DFT results

SiF2I2 on Si-terminated HfSi(210) (b < c < a setting) by rev-vdW-DF2 (remark: an adsorbate has partly split) => shortest adsorbate-to-substrate Si–Hf bond distance 2.71 Å, shortest adsorbate-to-substrate I–Hf bond distance 3.02 Å, d_F–Si of the adsorbed species 1.62 Å, d_max(Si-I) within the adsorbate 3.05 Å